Task: estimate the DFT-r2SCAN result for Mo<sub>2</sub>SeTe<sub>3</sub> [P3m1].
Answer: calculated band-gap energy 0.3 eV

Task: estimate the PBE0@PBE result for InAlO3 [R3c] (+4.5% biaxial strain in the (0001) plane, other dimensions held).
Answer: calculated band-gap energy 3.9 eV